DFT results

ScMoC<sub>2</sub> in P6<sub>3</sub>/mmc, hexagonal by PBEsol => formation energy from the elements -0.45 eV/atom
ZnTe<sub>4</sub>Cl<sub>4</sub> in I-4, tetragonal by r²SCAN+D4 => formation energy from the elements -0.66 eV/atom